Simulation summary

Formula & Space group & System & Functional & Atomic volume [Å^3/atom] \\
\hline
CuZnS2 & Pmc2_1, #26 & under uniaxial strain of -2.25% in the [100] direction & PET-OMAD-S (machine-learned potential) & 17.9 \\
InBNAs & R3m & - & PBE & 15.3 \\